Calculated properties

PBEsol run on ordered Ga0.5Al0.5P0.5Sb0.5 (space group R3m), biaxially strained by -3% in the (10-10) plane finished: energy relative to the unstrained cell = 19.37 meV/atom, mean in-plane stress, positive in tension = -4.343 GPa
r2SCAN run on Co1 Ge2 Ir1 Mn2 (space group P-6m2), biaxially strained by +2% in the (0001) plane (remark: doubtful) finished: energy relative to the unstrained cell = 13.02 meV/atom, mean in-plane stress, positive in tension = 7.210 GPa
SevenNet-0+D3(BJ) (machine-learned potential) run on HfWO5 (space group Pmn21), -1% uniaxial strain along [100] finished: energy relative to the unstrained cell = 1.077 meV/atom, uniaxial stress, positive in tension = -2.389 GPa
PBE run on ordered CdTe0.75Se0.25 (space group P-43m), +1% (111) biaxial strain, out-of-plane dimension fixed finished: energy relative to the unstrained cell = 1.394 meV/atom, mean in-plane stress, positive in tension = 0.835 GPa
SevenNet-l3i5 (machine-learned potential) run on ordered FeSe0.5Te0.5 (space group P-6m2), -3% axial strain in the [1-100] direction finished: energy relative to the unstrained cell = 5.183 meV/atom, uniaxial stress, positive in tension = -3.248 GPa
PET-OMAD-S+D3(BJ) (machine-learned potential) run on YLuV2O8 (space group I-4m2), +3% biaxial strain in the (001) plane finished: energy relative to the unstrained cell = 16.29 meV/atom, mean in-plane stress, positive in tension = 6.397 GPa
SevenNet-l3i5 (machine-learned potential) run on B2 Co1 Fe1 Ni2 (space group Fmm2), +1.2% axial strain in the [010] direction finished: energy relative to the unstrained cell = 1.185 meV/atom, uniaxial stress, positive in tension = 3.524 GPa
PBEsol run on Ag2HgSiO4 (space group Pc), +1.6% uniaxial strain along [010], other dimensions held finished: energy relative to the unstrained cell = 1.240 meV/atom, uniaxial stress, positive in tension = 2.175 GPa